Simulation summary

Task: estimate the RPBE result for S at a vacancy trap site in cubic cobalt (space group Fm-3m, no. 225) (ferromagnetic state, S–Co coordination number 12) (remark: not checked against measurements; it has a very soft mode at the vacancy, so its vibrations are rough).
Answer: binding energy of interstitial S to the vacancy (positive if they attract, with zero-point energy) 2.71 eV

Task: estimate the RPBE on rescaled r2SCAN geometries result for one S atom captured by the Al monovacancy in cubic rhodium aluminide (space group Pm-3m, no. 221) (S coordinated by 8 Rh and 5 Al) (remark: not checked against measurements; the small cell strains the interstitial, raising its energy).
Answer: binding energy of interstitial S to the vacancy (positive if they attract, without zero-point energy) 3.13 eV and binding energy of interstitial S to the vacancy (positive if they attract, with zero-point energy from r2SCAN) 3.17 eV

Q: What does PBEsol on rescaled r2SCAN geometries give for one S atom captured by the Ta monovacancy in hexagonal tantalum nitride (space group P-62m, no. 189) (energetically preferred Ta site, 1 Ta and 3 N in the coordination shell of S) (remark: not checked against measurements; the small cell strains the interstitial, raising its energy; includes the vacancy's move to another kind of site)?
A: The binding energy of interstitial S to the vacancy (positive if they attract, without zero-point energy) is 2.64 eV and the binding energy of interstitial S to the vacancy (positive if they attract, with zero-point energy from r2SCAN) is 2.69 eV.